Calculated properties

[GFN1-xTB (tight binding)] B8P6SbAs [Amm2], under uniaxial strain of -1.2% in the [001] direction: average volume per atom = 12.5 Å³/atom
[DFT-LDA] BaSrZn2 [R3m]: average volume per atom = 33.2 Å³/atom
[MACE-MPA-0 (machine-learned potential)] Zr3SrBaO8 [Cm]: average volume per atom = 16.6 Å³/atom
[PET-OMat-S (machine-learned potential)] GaHf2N [R-3m], under uniaxial strain of -1% in the [11-20] direction: average volume per atom = 15.5 Å³/atom
[SCAN+rVV10] WTaSSe3 [P-3m1]: average volume per atom = 20.7 Å³/atom
[DFT (PBEsol)] AlGa2N2P [P3m1], at p = 20 GPa: average volume per atom = 12.1 Å³/atom
[DFT (PBEsol)] Sn2RbCsO3 [R-3m]: average volume per atom = 24.4 Å³/atom
[r2SCAN+D3(BJ)] TaSeS [Pm]: average volume per atom = 20.6 Å³/atom
[r2SCAN meta-GGA] Mg3OSe2 [Immm]: average volume per atom = 16.6 Å³/atom
[PET-OMat-S (machine-learned potential)] AgCu2S2O10 [C2/m], -1% uniaxial strain along [010]: average volume per atom = 13.5 Å³/atom
[PET-OMat-S (machine-learned potential)] Ti2Ag5 [I4/mmm], -1.5% uniaxial strain along [100]: average volume per atom = 17.6 Å³/atom
[r2SCAN meta-GGA] Cu2Ba2PSbF2 [P4mm]: average volume per atom = 21.2 Å³/atom
[MACE-MPA-0 (machine-learned potential)] ordered In0.25Al0.75As [Pmmm]: average volume per atom = 19.7 Å³/atom
[PET-MAD-S 1.6 (machine-learned potential)] Sn2Ca [R-3m]: average volume per atom = 31.7 Å³/atom
[rVV10] CS2 [Cmce], -0.8% (001) biaxial strain: average volume per atom = 24.5 Å³/atom
[r2SCAN meta-GGA] BaWN3 [C2/m]: average volume per atom = 16.9 Å³/atom